Simulation summary

Compound; Symmetry; System; Method; Remark; net spin moment [μ_B/atom]
bcc Fe; Im-3m; (111) surface, 5.7 Å film; PBEsol; -; 2.69
hexagonal gadolinium sesquioxide(0001) surface; P-3m1; 17.5 Å thick layer; LDA+U; -; 2.80
VS2; P63/mmc; sheet, 4 layers; PBE+D3(BJ); -; 0.27
CoCu(11-20) surface; P-6m2; 7.4 Å thick layer; PBEsol; -; 0.84
ferrotapiolite (ferrous tantalate); -; (100)-oriented surface, 7.2 Å thick layer; r²SCAN; -; 0.44
L12 Fe3Pd(111) surface; -; 6.5 Å thick layer; revPBE; -; 2.23
TiNbN2; P-6m2; -; PBEsol; -; 0.00
CoPd2Ni; R3m; -; LDA; -; 0.79
nickel; -; (111) thin film, approx. thickness 12 Å, Pd instead of the outermost Ni; PBEsol; -; 0.51
ordered Ti0.5Hf0.5Ta0.5Nb0.5O4; P-1; -; PBEsol+U; -; 0.10
beta-cobalt metal(001) surface; -; 5.2 Å thick layer; revPBE; -; 1.77
LaCo3Ni2; Cmmm; -; r²SCAN; -; 0.85
LaMn2Si2(101) surface; I4/mmm; 11.1 Å thick layer; r²SCAN; -; 1.10
Li2MnCoAs2(001) surface; P-4m2; 12.4 Å thick layer; PBEsol; doubtful; 0.25
NaLaNi2O4(010) surface; Amm2; 9.1 Å thick layer; PBE; doubtful; 0.11
cobalt monoaluminide(10-10) surface; R-3m; 6.2 Å thick layer; revPBE; -; 0.37